{"compound": "TaRh3", "space_group": "P63/mmc", "system": "(0001) surface, 6.6 Å film", "method": "HSE06", "calculated band gap [eV]": 0.00}
{"compound": "BaMgAgGa", "space_group": "R3m", "method": "r²SCAN", "lattice constant a [Å]": 4.726, "lattice constant c [Å]": 17.63, "density [g/cm³]": 4.956, "mean distance to the nearest neighbour [Å]": 2.904, "mean distance from Ga to its 6 nearest neighbours [Å]": 2.840}
{"compound": "Ruddlesden–Popper Sr3Ti2O7", "space_group": "I4/mmm", "system": "Re atom occupying a Sr lattice site (9-fold site), substituted fraction x = 1/12", "method": "MACE-MPA-0+D3(BJ) (machine-learned potential)", "substitution energy [eV]": 7.98}
{"compound": "Rh4InSe8", "space_group": "I-4m2", "system": "S atom occupying a Se lattice site (4-fold site), substituted fraction x = 1/16", "method": "GGA-PBEsol", "substitution energy [eV]": -0.20}
{"compound": "Li8O2BrCl3", "space_group": "Amm2", "method": "LDA", "energy of mixing from Li4OBr2 and Li4OCl2 in the I4/mmm structure [meV/atom]": 4.197}
{"compound": "PdAu4Al", "space_group": "Amm2", "system": "(010) surface, 8.0 Å film", "method": "SevenNet-0 (machine-learned potential)", "surface energy [J/m²]": 0.89}
{"compound": "CaAuIn", "space_group": "Pnma", "method": "v2-sregTM", "calculated band gap [eV]": 0.00}
{"compound": "bismuth niobate (BiNbO4)", "space_group": "Cmc2_1", "system": "(110) slab, 11.3-Å-thick slab", "method": "GGA-PBEsol", "ionization energy [eV]": 6.39}
{"compound": "Nb2W", "system": "(001) film, about 10 Å thick, with Mo for the outermost Nb", "method": "r²SCAN", "work function [eV]": 3.76}
{"compound": "ScCoPtGa", "space_group": "F-43m", "system": "(110) slab, 8.7-Å-thick slab", "method": "mTASK", "density of states within about 0.2 eV of the Fermi level [states/eV per atom]": 0.293, "spin polarisation near the Fermi level [%]": -0.19, "largest spin moment on one atom [μB]": 1.757}
{"compound": "In2CS", "space_group": "P-4m2", "method": "GGA-PBEsol", "shear modulus (Hill average) [GPa]": 37.07, "Young's modulus (Hill average) [GPa]": 97.23, "elastic constant C11 [GPa]": 157.8, "elastic constant C12 [GPa]": 31.67, "elastic constant C13 [GPa]": 67.11, "elastic constant C33 [GPa]": 126.0}
{"compound": "CaRh2P2", "space_group": "I4/mmm", "system": "As atom occupying a P lattice site, doped with 10% arsenic", "method": "GGA-PBEsol", "density of states within about 0.4 eV of the Fermi level [states/eV per atom]": 0.535}
{"compound": "HfVSn2O8", "space_group": "Immm", "method": "HSE06", "bulk modulus [GPa]": 226}
{"compound": "CaTl2Br4", "space_group": "C2/m", "system": "(001) surface, 15.8 Å film", "method": "r2SCAN+SOC", "electron affinity [eV]": 2.68}
{"compound": "Sc3Zr3FeBi2", "space_group": "P-62m", "method": "PET-OMat-S (machine-learned potential)", "formation energy [eV per atom]": -0.38}
{"compound": "Pd3In2Sb", "system": "(110)-oriented film, slab thickness of about 12 Å, indexed in the ordered cell, In atoms nearest the surface replaced with Tl", "method": "optB88-vdW", "work function [eV]": 4.50}
{"compound": "A15 niobium-germanium", "space_group": "Pm-3n", "method": "MS-PBEl", "density of states within about 0.4 eV of the Fermi level [states/eV per atom]": 1.068}
{"compound": "silver (Ag)", "system": "Zr at a substitutional site, substituted fraction x = 1/27", "method": "r²SCAN", "remark": "doubtful", "density of states within about 0.4 eV of the Fermi level [states/eV per atom]": 0.386}
{"compound": "CoAuCu4Sn6", "space_group": "C2/m", "system": "(100) surface, 6.2 Å film", "method": "r²SCAN", "density of states within about 0.2 eV of the Fermi level [states/eV per atom]": 0.519}
{"compound": "NaCl-type neptunium monotelluride", "system": "(110) slab, 10.8-Å-thick slab", "method": "r2SCAN+SOC", "remark": "doubtful: it includes the strain energy of another functional's geometry", "surface energy [J/m²]": 0.45}
{"compound": "NbMoPt2Al4", "space_group": "Pmm2", "system": "neutral Nb on the Mo site, supercell size: 32 atoms, reference: pure elements", "method": "GGA-PBEsol", "remark": "doubtful: a reported test of magnetic order or of stability may not show what is said of it", "formation energy [eV]": -0.56}
{"compound": "α-silicon nitride", "system": "Au atom occupying a Si lattice site (site 2 of 2), substituted fraction x = 1/12", "method": "r2SCAN+D3(BJ)-ATM", "substitution energy [eV]": 10.34}
{"compound": "Ca2ZnSn", "space_group": "P4/mmm", "method": "r²SCAN", "lattice constant a [Å]": 5.246, "lattice constant c [Å]": 3.846}
{"compound": "YSc2N3", "space_group": "Cmcm", "system": "(100) slab, 17.1-Å-thick slab", "method": "WC", "electron affinity [eV]": 2.70}